Simulation summary

compound & case & method & remark & formation energy of the defect in the 0 charge state [eV] & formation energy of the defect in the -1 charge state [eV] & formation energy of the defect in the -2 charge state [eV] \\
\hline
interstitial molecular O₂ in amorphous indium gallium oxide (In:Ga = 3:1) & site-averaged next to voids, Fermi level at E_c, reference state: gaseous O₂ & HSE06 (relaxed in HSE06) & a learned potential made the glass; not checked against measurements, and a related check on crystals missed; without dispersion & 1.47 & 0.89 & 0.71 \\